Calculated properties

the reaction 3 [Al(N(CH3)2)3]2(g) + Ru(tmm)(CO)3(g) → RuAl6(s) + 53/6 HN(CH3)2(g) + 55/6 CH3NCH2(g) + 4/3 CH3CCH(g) + 3 CO(g) + 1/2 H2(g), tmm: trimethylenemethane by RPBE//rev-vdW-DF2 (remark: this method missed its lab check, putting depositions too far uphill) => ZPE-uncorrected reaction energy (electronic energies only) 15.36 eV, Gibbs free energy of reaction at 200 °C and 1 bar partial pressure of each gas -1.16 eV, Gibbs free energy of reaction at 300 °C and 1 bar partial pressure of each gas -4.30 eV, Gibbs free energy of reaction at 400 °C and 1 bar partial pressure of each gas -7.42 eV
the reaction Ru(dmpd)2(g) + 14 NH3(g) → Ru(s) + 14 HCN(g) + 25 H2(g), dmpd: 2,4-dimethylpentadienyl by rev-vdW-DF2 (remark: this method missed its lab check, putting depositions too far uphill) => ZPE-uncorrected reaction energy (electronic energies only) 30.91 eV, Gibbs free energy of reaction at 200 °C and 1 bar partial pressure of each gas 9.79 eV, Gibbs free energy of reaction at 300 °C and 1 bar partial pressure of each gas 6.58 eV, Gibbs free energy of reaction at 400 °C and 1 bar partial pressure of each gas 3.31 eV
reaction RhF6(g) + 3/2 SiH4(g) → Rh(s) + 3/2 SiF4(g) + 3 H2(g) by optB88-vdW//rev-vdW-DF2 (remark: this method missed its lab check, putting depositions too far uphill) => ZPE-uncorrected reaction energy (electronic energies only) -14.98 eV, Gibbs free energy of reaction at 200 °C and 1 bar partial pressure of each gas -16.04 eV, Gibbs free energy of reaction at 300 °C and 1 bar partial pressure of each gas -16.25 eV, Gibbs free energy of reaction at 400 °C and 1 bar partial pressure of each gas -16.46 eV
reaction 2 MoOF4(g) + B2H6(g) → Mo(s) + MoO2F2(g) + 2 BF3(g) + 3 H2(g) by r²SCAN+rVV10//rev-vdW-DF2 (remark: this method missed its lab check, putting depositions too far uphill) => ZPE-uncorrected reaction energy (electronic energies only) -4.17 eV, Gibbs free energy of reaction at 200 °C and 1 bar partial pressure of each gas -6.21 eV, Gibbs free energy of reaction at 300 °C and 1 bar partial pressure of each gas -6.57 eV, Gibbs free energy of reaction at 400 °C and 1 bar partial pressure of each gas -6.93 eV
the reaction Ir(EtCp)(chd)(g) + 13 (CH3)2NNH2(g) → Ir(s) + 13 CH3NCH2(g) + 13 HCN(g) + 43/2 H2(g), chd: 1,3-cyclohexadiene by r²SCAN+rVV10//rev-vdW-DF2 (remark: this method missed its lab check, putting depositions too far uphill) => ZPE-uncorrected reaction energy (electronic energies only) 27.33 eV, Gibbs free energy of reaction at 200 °C and 1 bar partial pressure of each gas -2.40 eV, Gibbs free energy of reaction at 300 °C and 1 bar partial pressure of each gas -7.28 eV, Gibbs free energy of reaction at 400 °C and 1 bar partial pressure of each gas -12.24 eV
reaction NiCp(NO)(g) + Si2H6(g) → NiSi2(s) + 2 C2H2(g) + CO(g) + 2 H2(g) + NH3(g) by optB88-vdW//rev-vdW-DF2 (remark: this method missed its lab check, putting depositions too far uphill) => ZPE-uncorrected reaction energy (electronic energies only) 1.12 eV, Gibbs free energy of reaction at 200 °C and 1 bar partial pressure of each gas -1.65 eV, Gibbs free energy of reaction at 300 °C and 1 bar partial pressure of each gas -2.19 eV, Gibbs free energy of reaction at 400 °C and 1 bar partial pressure of each gas -2.74 eV
the reaction MoO2Cl2(g) + 2 SiCl4(g) + 7 H2(g) → MoSi2(s) + 10 HCl(g) + 2 H2O(g) by rev-vdW-DF2 (remark: this method missed its lab check, putting depositions too far uphill) => ZPE-uncorrected reaction energy (electronic energies only) 5.01 eV, Gibbs free energy of reaction at 200 °C and 1 bar partial pressure of each gas 3.69 eV, Gibbs free energy of reaction at 300 °C and 1 bar partial pressure of each gas 3.33 eV, Gibbs free energy of reaction at 400 °C and 1 bar partial pressure of each gas 2.99 eV
reaction TiBr4(g) + 13/3 Al(CH3)3(g) + 13/2 H2(g) → Al3Ti(s) + 4/3 AlBr3(g) + 13 CH4(g) by r²SCAN+rVV10//rev-vdW-DF2 (remark: this method missed its lab check, putting depositions too far uphill) => ZPE-uncorrected reaction energy (electronic energies only) -10.21 eV, Gibbs free energy of reaction at 200 °C and 1 bar partial pressure of each gas -9.33 eV, Gibbs free energy of reaction at 300 °C and 1 bar partial pressure of each gas -9.37 eV, Gibbs free energy of reaction at 400 °C and 1 bar partial pressure of each gas -9.36 eV